Computed values

FePd9Ag2 (P4/mmm), neutral Pd vacancy (site 2 of 4), 24-atom cell / optPBE-vdW / density of states within about 0.4 eV of the Fermi energy: 0.970 states/eV per atom / spin polarisation of the electronic states near the Fermi level: -22.28 % / net spin magnetic moment per cell: 9.425 μ_B / largest local spin magnetic moment μ_spin: 3.249 μ_B
Sr2Ag (#12), (110) slab, 12.0 Å thick / GGA-PBEsol / work function: 2.56 eV
ThPtAl (#189), (10-10) slab, 6.2 Å thick / HSE06 hybrid DFT / density of states within about 0.2 eV of the Fermi energy: 0.748 states/eV per atom
Au6In (#123), cadmium substitutional on indium, substitution level 1/4 / DFT-LDA (remark: doubtful: the k-mesh, or the interpolation on it, may be too coarse) / density of states within about 0.4 eV of the Fermi energy: 0.303 states/eV per atom
Mo9NiSi6 (#5), neutral nickel on the molybdenum site (6-fold site), 32-site supercell / optPBE-vdW / density of states within about 0.4 eV of the Fermi energy: 0.591 states/eV per atom
GaAlP2 (#25), tin substitutional on aluminum (site 1 of 2), substitution level 1/6 / r2SCAN meta-GGA / cell parameter a: 3.878 Å / b: 11.74 Å / lattice parameter c: 5.483 Å / average distance from the dopant site to its 4 nearest neighbors: 2.554 Å / relative change in volume per atom: 1.967 %
Hf2CrRh (#123) / r2SCAN meta-GGA / formation enthalpy: -0.44 eV atom⁻¹
Bi2Sb2S3 (#166), lead substitutional on antimony, substitution level 1/8 / r²SCAN+D3(BJ) (remark: doubtful: the k-mesh, or the interpolation on it, may be too coarse) / average distance from the dopant site to its 3 nearest neighbors: 2.983 Å